Computed values

formula  symmetry  case  observed  functional  remark  result
tetragonal Hf3ZrW4Ag4  I4mm  -  -  HSE  doubtful: it includes the strain energy of another functional's geometry  ΔEf 0.0 eV atom⁻¹
beta-PbO2  P42/mnm  (110) surface, 10.6 Å film  bulk PbO2 (β, P42/mnm): optical gap 1.7 eV  optB86b-vdW  doubtful: the gap is so narrow that the bands may be crossed or inverted  computed band gap 0.1 eV
kononovite (NaMgSO4F)  -  neutral Mg-on-S antisite (Mg_S), 32-site supercell  -  r²SCAN  -  optical absorption threshold at 10 per micron 8.353 eV; optical reflectivity at a wavelength of 589 nm 2.697 %; n at 589 nm 1.384; extinction coefficient k at 589 nm 0.078; n at 193 nm 1.625; extinction coefficient k at 193 nm 0.051
monoclinic CoNiCu6Al4  C2/m  -  -  EAM (force field)  -  isotropic shear modulus μ (Hill approximation) 25.43 GPa; VRH-averaged elastic modulus E 69.21 GPa; ω_max(Γ) of the simulation cell 355.9 cm-1; ΔH_mix relative to NiCu3Al2 (P-3m1) and CoCu3Al2 (P-3m1) 0.115 meV atom⁻¹; isotropic Poisson ratio (VRH) 0.361; polycrystalline longitudinal elastic wave velocity vl 4.311 km/s
monoclinic BaCaAuO2Cl  P2/m  -  -  HSE  -  ΔEf -2.1 eV atom⁻¹
TiRu6Al5  Cmmm  -  -  GGA-PBEsol  -  ΔEf -0.7 eV atom⁻¹
monoclinic Sb6S2Se2Te5  C2/m  atomically thin sheet, 1 monolayer  -  r²SCAN+D3(BJ)  -  ionization energy 5.2 eV
orthorhombic Ti2TaCo3(001) surface  Imma  thickness t = 5.9 Å  -  HSE  -  electron work function 4.2 eV